{"compound": "amorphous InGaZnO₄ with a low mass density of 5.24 g cm⁻³", "system": "Zn atom (neighbours O at 1.90, 1.95, 2.07 and 2.11 Å; H at 1.77 Å; nearest metal Ga at 2.91 Å; 1.77 Å from the defect) at interstitial H (charge 0; as H on metal; nearest metals Zn at 1.8 Å, In at 2.4 Å, Zn at 2.6 Å, In at 2.7 Å and Zn at 2.8 Å)", "method": "HSE06 on r²SCAN geometries", "remark": "a learned potential made the glass; the structure isn't a minimum in HSE06; the isotropic part lacks core polarization; this form is never the stable one in HSE06", "isotropic part of the ⁶⁷Zn hyperfine interaction [MHz]": -77.4, "smallest-magnitude principal value of the ⁶⁷Zn hyperfine tensor [MHz]": -62.9, "principal value of A(⁶⁷Zn) with the second-largest magnitude [MHz]": -74.0, "⁶⁷Zn hyperfine coupling A_zz (largest-magnitude principal value) [MHz]": -95.2}